Calculated properties

At the GGA-PBEsol level, Ag2SrCaMg2Si2N6 (C2) shows a direction-averaged hole mass mh (harmonic mean) of 1.340 m0.

At the LDA level, AlScYLaO6 (R3, rhombohedral) (-1.5% uniaxial strain along [11-20]) (remark: doubtful) shows a direction-averaged hole mass mh (harmonic mean) of 1.812 m0.

At the r2SCAN+D3(BJ) level, C3H5AuClN (P2_1/m, monoclinic) (at 8 GPa) shows a direction-averaged hole mass mh (harmonic mean) of 1.534 m0.

At the r2SCAN+D3(BJ) level, ZrICl (P-1, triclinic) shows a direction-averaged hole mass mh (harmonic mean) of 1.034 m0 and an E − E(C2/m ordering) of 14.86 meV/atom.

According to rVV10, CH4N2Se (P2_12_12, orthorhombic) (at 1 GPa) (remark: doubtful) has a direction-averaged hole mass mh (harmonic mean) of 1.025 m0.

According to r2SCAN+rVV10, WMo3Te8 (Imm2, orthorhombic) (-0.75% biaxial strain in the (010) plane) (remark: doubtful) has a direction-averaged hole mass mh (harmonic mean) of 0.645 m0.

At the GGA-PBEsol level, Mg5SSeTe3 (R3m, rhombohedral) shows a direction-averaged hole mass mh (harmonic mean) of 0.455 m0.

At the GGA-PBEsol level, Na2CO3 (P2_1/m, monoclinic) (remark: doubtful) shows a direction-averaged hole mass mh (harmonic mean) of 5.122 m0.

At the GLLB-SC level, B6As5Sb (Cm, monoclinic) (-1% biaxial strain in the (001) plane) shows a direction-averaged hole mass mh (harmonic mean) of 0.239 m0.

According to GGA-PBEsol, Pb4Zn2Se5Te (P3m1) has a direction-averaged hole mass mh (harmonic mean) of 0.599 m0.

According to GGA-PBEsol, La2STeH2 (P-3m1, trigonal) (remark: doubtful) has a direction-averaged hole mass mh (harmonic mean) of 0.617 m0.

At the HSE level, LiLa2TaO6 (P21/c) (at 6 GPa) (remark: doubtful) shows a direction-averaged hole mass mh (harmonic mean) of 1.419 m0.

At the rev-vdW-DF2 level, ScPS4 (P-1, triclinic) (-0.75% biaxial strain in the (001) plane) shows a direction-averaged hole mass mh (harmonic mean) of 1.217 m0, an E(ε) − E(0) of 0.721 meV/atom and a mean in-plane stress (negative in compression) of -0.612 GPa.

According to r2SCAN-L, Li2MgGeS4 (I-42m, tetragonal) (on the lattice of MgLi2SnS4) has a direction-averaged hole mass mh (harmonic mean) of 1.745 m0.

At the r2SCAN+rVV10 level, C10H2Br2O2S2 (C2/c, monoclinic) shows a direction-averaged hole mass mh (harmonic mean) of 1.827 m0.

At the r²SCAN level, Sb2Ga2S5Se (C2, monoclinic) (remark: doubtful) shows a direction-averaged hole mass mh (harmonic mean) of 1.084 m0, an aggregate shear-wave velocity VS of 1.693 km/s and a Debye temperature from elastic constants of 189.8 K.